PBEsol gives strontium carbide (SrC2) [C2/m] an energy relative to the P-1 (form 1) structure of -5.150 meV/atom.